Simulation summary

trigonal cadmium mercury zinc telluride (CdHgZnTe3) (P3m1), -0.8% [11-20] uniaxial strain by PET-OMAD-S (machine-learned potential) => ΔE vs. the undeformed cell 0.242 meV atom⁻¹, stress along the uniaxial loading direction (positive for tension) -0.313 GPa